- rhodium aluminide (Pm-3m), In-for-Rh substitution: PBEsol on r2SCAN geometries (remark: not checked against measurements; may not be converged with the cell's size) solution energy (against bulk In and bulk Rh) 4.31 eV
- amorphous MoN with one added La atom, initially placed in the largest voids and relaxed, averaged over sites: r²SCAN (remark: not checked against measurements; a learned potential made the glass; an estimate, as the glass settled further at some sites) solution energy (against bulk La) -1.98 eV
- an extra Rh atom in densified amorphous SiO2, charge +1, Fermi level at mid-gap, mean over cells' lowest sites: DD-PBE0 on r2SCAN geometries (remark: not checked against measurements; the glass is a bond-switching model) solution energy (against a free Rh atom) -2.09 eV
- excess W atom dissolved in P-doped SiO2 glass with P:Si of 1:8, charge state +2, EF at midgap, averaged over the lowest-energy site of each cell: HSE06 on r2SCAN geometries (remark: not checked against measurements; the glass is a bond-switching model; this method may prefer other sites) solution energy (against a free W atom) -2.26 eV
- interstitial Ba in porous organosilicate glass (SiCOH) (methyl:Si ratio 2:3), charge state +1, EF at midgap, averaged over the lowest-energy site of each cell: PBEsol on r2SCAN geometries (remark: not checked against measurements; the glass is a bond-switching model) solution energy (against bulk Ba) -0.47 eV, solution energy (against a free Ba atom) -2.58 eV
- titanium disilicide (Cmcm), Ar at a vacancy trap on the Ti sublattice, Ar adjacent to 10 Si and 2 Ti, E_f(vacancy) included, reference states: Ar gas for the solute, pure Ti for the removed atom: r²SCAN (remark: not checked against measurements) solution energy (without zero-point energy) 9.56 eV, solution energy (with zero-point energy) 9.61 eV
- amorphous phase of MgAl2O4, one triplet O2 molecule, at the minimum-energy site of one simulation cell, centre 2.29 Å from the closest atom of the guest-free glass, closest contact O···Mg = 2.24 Å: PBE0-D3(BJ) on r2SCAN+rVV10 geometries (remark: not checked against measurements; a learned potential made the glass; bonds of the glass change; the search can miss sites where the gas takes an electron or reacts) solution energy (from the free gas, negative if bound) 0.57 eV
- Al3 Ni2 (P-3m1), Na-for-Al substitution, lowest-energy inequivalent site: r²SCAN (remark: not checked against measurements) solution energy (against bulk Na and bulk Al) 3.14 eV
- MoN (Pnma), Pt on Mo's site, rich limits set by the pure elements or spontaneous vacancies, ignoring other compounds: r²SCAN (remark: not checked against measurements; the perfect host can distort, which makes this less sure) solution energy (Mo-rich, Pt from bulk Pt) 4.01 eV, solution energy (N-rich, Pt from bulk Pt) 2.99 eV
- iridium monosilicide (Pnma), Rh-for-Si substitution, Δμi ≤ 0 and vacancy E_f ≥ 0 as the only bounds on the rich limits, no limits from other compounds: PBEsol on r2SCAN geometries (remark: not checked against measurements) solution energy (Ir-rich, Rh from bulk Rh) 1.80 eV, solution energy (Si-rich, Rh from bulk Rh) 3.26 eV
- trimolybdenum silicide (Pm-3n), La-for-Si substitution: PBEsol on r2SCAN geometries (remark: not checked against measurements) solution energy (against bulk La and bulk Si) 6.33 eV
- amorphous Ta3N5 with one added Co atom, charge state +3, EF at midgap, averaged over the lowest-energy site of each cell: HSE06 on r2SCAN geometries (remark: not checked against measurements; a learned potential made the glass; the glass settled further in some cells) solution energy (against a free Co atom) -4.47 eV
- rhenium (P6_3/mmc), substitutional La atom: RPBE on r2SCAN geometries (remark: not checked against measurements; may not be converged with the cell's size) solution energy (against bulk La) 3.96 eV
- tungsten mononitride (Pm-3m), He in an interstitial position, lowest-energy site, He coordinated by 6 N, relative to He gas: PBEsol on rescaled r2SCAN geometries (remark: not checked against measurements) solution energy (without zero-point energy) 1.38 eV, solution energy (with zero-point energy from r2SCAN) 1.51 eV
- amorphous WSi2 with one added In atom, initially placed in the largest voids and relaxed, averaged over sites: RPBE on r2SCAN geometries (remark: not checked against measurements; a learned potential made the glass) solution energy (against bulk In) 1.38 eV
- N6 Ta5 (P6_3/mcm), Ti in an interstitial position: RPBE on r2SCAN geometries (remark: not checked against measurements) solution energy (against bulk Ti) 0.04 eV
- V2N (P-31m), interstitial Sb: r²SCAN (remark: not checked against measurements) solution energy (against bulk Sb) 7.16 eV
- Nb4N3 (I4/mmm), Ag on N's site, the lowest of the inequivalent sites, rich limits set by the pure elements or spontaneous vacancies, ignoring other compounds: optB86b-vdW on r2SCAN geometries (remark: not checked against measurements) solution energy (Nb-rich, Ag from bulk Ag) 5.84 eV, solution energy (N-rich, Ag from bulk Ag) 8.52 eV
- single Cr atom inserted into an amorphous SiCN:H network with 39 at.% H, charge state +3, EF at midgap, averaged over the lowest-energy site of each cell: PBEsol on r2SCAN geometries (remark: not checked against measurements; the glass is a bond-switching model; the glass settled further in some cells) solution energy (against bulk Cr) 6.26 eV, solution energy (against a free Cr atom) 1.52 eV
- tantalum(III) nitride (P-6m2), Pt-for-N substitution, Δμi ≤ 0 and vacancy E_f ≥ 0 as the only bounds on the rich limits, no limits from other compounds: optB86b-vdW on r2SCAN geometries (remark: not checked against measurements) solution energy (Ta-rich, Pt from bulk Pt) 7.35 eV, solution energy (N-rich, Pt from bulk Pt) 10.02 eV
- rhodium monosilicide (Pnma), Br at a vacancy trap on the Rh sublattice, Br neighboring 6 Si and 1 Rh, vacancy creation included, reference states: Br2(g) for added Br, elemental rhodium for removed Rh: RPBE on rescaled r2SCAN geometries (remark: not checked against measurements) solution energy (without zero-point energy) 5.09 eV, solution energy (with zero-point energy from r2SCAN) 5.12 eV
- RuTi (Pm-3m), Na on Ti's site: PBEsol on r2SCAN geometries (remark: not checked against measurements; may not be converged with the cell's size) solution energy (against bulk Na and bulk Ti) 3.51 eV
- interstitial Ti in a-SiN:H with 20 at.% H, charge state 0, averaged over the lowest-energy site in each cell: r2SCAN+rVV10 on r2SCAN geometries (remark: not checked against measurements; the glass is a bond-switching model) solution energy (against bulk Ti) -0.66 eV, solution energy (against a free Ti atom) -5.53 eV
- an extra La atom in amorphous Si4O5N2, charge +2, Fermi level at mid-gap, mean over cells' lowest sites: HSE06 on r2SCAN geometries (remark: not checked against measurements; a learned potential made the glass; charge or spin leaves the guest in some cells) solution energy (against a free La atom) -5.05 eV